Calculated properties

RPA@r²SCAN run on zirconium cobalt germanide (ZrCo3Ge4) (Pm, No. 6) finished: energy of formation = -0.18 eV/atom
DFT (PBEsol) run on Mg2P2O7 (P21/c) finished: energy of formation = -2.65 eV/atom
DFT (LDA) run on KAgC2N2 (R-3m, No. 166) finished: energy of formation = 0.06 eV/atom; vs lab value: KAgC2N2 (P-31c): formation enthalpy -16.3 kJ/mol (298.15 K)
r²SCAN+D3(BJ) run on AuFeClBr3 (P1) finished: energy of formation = -0.69 eV/atom
DFT (r2SCAN) run on indium scandium gallium nitride (In2Sc3GaN6) (Pm, No. 6) finished: energy of formation = -1.08 eV/atom
DFT (PBEsol) run on intermetallic Pd2CuIn2 (I4/mmm, No. 139) finished: energy of formation = -0.28 eV/atom
SCAN+rVV10 run on Ru2BC3 (Fmm2) (remark: doubtful: it includes the strain energy of another functional's geometry) finished: energy of formation = 0.39 eV/atom
PET-OMat-S (machine-learned potential) run on intermetallic CoAu2In2 (P3m1, No. 156) finished: energy of formation = -0.02 eV/atom
DFT (PBEsol) run on Ni2CuSb (P4/mmm) finished: energy of formation = -0.09 eV/atom
MACE-MPA-0 (machine-learned potential) run on vanadium selenide (V5Se4) (I4/m, No. 87) finished: energy of formation = -0.62 eV/atom
DFT (PBEsol) run on Bi3SbS3 (P2_1/m, No. 11) finished: energy of formation = -0.20 eV/atom
vdW-DF-C09 run on intermetallic SrPt2Zn3 (Cmcm, No. 63) (remark: doubtful: it includes the strain energy of another functional's geometry) finished: energy of formation = -0.59 eV/atom
r²SCAN+D3(BJ) run on V3Se4Te2 (P3m1, No. 156), spins ferromagnetic (remark: doubtful: it includes the strain energy of another functional's geometry) finished: energy of formation = -0.65 eV/atom
DFT (PBEsol) run on lead zirconium titanium oxide (Pb2ZrTiO6) (P4/mmm, No. 123) finished: energy of formation = -2.43 eV/atom
DFT (LDA) run on yttrium scandium indium nitride (Y3Sc3In2N8) (P2/m, No. 10) (remark: doubtful: it includes the strain energy of another functional's geometry) finished: energy of formation = -1.82 eV/atom
r²SCAN+D3(BJ) run on NbMoS4 (R3m) finished: energy of formation = -1.15 eV/atom
DFT (PBEsol) run on intermetallic VCuSn2 (P4/mmm, No. 123) (remark: not the ground state; doubtful) finished: energy of formation = 0.17 eV/atom
OFR2 run on intermetallic Zr4Cr2IrRh (P4/mmm, No. 123) (remark: doubtful: it includes the strain energy of another functional's geometry) finished: energy of formation = -0.37 eV/atom
AM05 run on BaSrMg5Cu5 (Pmmm) (remark: doubtful: it includes the strain energy of another functional's geometry) finished: energy of formation = 0.02 eV/atom
DFT (r2SCAN) run on cesium aluminum sulfide (CsAlS2) (R-3m, No. 166) finished: energy of formation = -1.27 eV/atom
hybrid DFT (HSE06) run on Rb2NaSbO4 (I-4, No. 82) finished: energy of formation = -1.59 eV/atom
DFT (r2SCAN) run on platinum germanide (Pt2Ge3) (P6_3/mmc, No. 194) finished: energy of formation = -0.36 eV/atom
rVV10 run on SnPtS4 (P2/m) finished: energy of formation = -0.51 eV/atom
BEEF-vdW run on NbMo3Se5Te3 (P3m1, No. 156) finished: energy of formation = -0.50 eV/atom
DFT (LDA) run on hafnium vanadium tungsten nitride (HfVW2N2) (Amm2, No. 38) (remark: doubtful: it includes the strain energy of another functional's geometry) finished: energy of formation = -0.96 eV/atom
PET-OMat-S (machine-learned potential) run on HfZrCN (P4mm) finished: energy of formation = -1.43 eV/atom
OFR2 run on intermetallic ScTiNi (Pnma, No. 62) finished: energy of formation = -0.37 eV/atom
rev-vdW-DF2 run on Ta2Sn3S2Se8 (P3m1, No. 156) finished: energy of formation = -0.52 eV/atom
DFT (r2SCAN) run on Cd6SSeTe4 (Cm, No. 8) finished: energy of formation = -0.53 eV/atom
DFT (PBEsol) run on lithium tungsten oxide (Li6WO6) (R-3, No. 148) finished: energy of formation = -2.19 eV/atom
MACE-MPA-0 (machine-learned potential) run on BaSr2CaMg4Co4Ge8 (I4/mmm, No. 139) finished: energy of formation = -0.19 eV/atom
PET-MAD-S 1.6 (machine-learned potential) run on sodium indium fluoride (Na5InF8) (R-3m, No. 166), started as R-3m finished: energy of formation = -2.93 eV/atom